| Crystal | Space group | Case | Functional | Result |
|---|---|---|---|---|
| SiGe | No. 216 | Ge PKA, bonded to 4 Si, 144-atom cell at 0 K, kicked along [0.32 -0.48 1], 26° from pointing at a bonded neighbour, on a line that passes 1.1 Å from the Si atom 2.2 Å ahead, one trajectory after a recoil of 17.2 eV | r2SCAN molecular dynamics | number of germanium vacancies remaining 0.00; number of silicon vacancies remaining 1; number of displaced atoms remaining (interstitial, off-site or antisite) 1; number of atoms relocated to another lattice site of their own species 0.00; final distance of the primary recoil atom from its original lattice site 0.3 angstrom |
| Ge | No. 227 | Ge PKA, bonded to 4 Ge, 144-atom cell at 0 K, kicked along [-1 -0.48 0.9], 16° from pointing at a bonded neighbour, on a line that passes 0.7 Å from the Ge atom 2.4 Å ahead, one trajectory after a recoil of 13.1 eV | r2SCAN molecular dynamics | number of germanium vacancies remaining 1; number of displaced atoms remaining (interstitial, off-site or antisite) 1; number of atoms relocated to another lattice site of their own species 1; final distance of the primary recoil atom from its original lattice site 2.0 angstrom |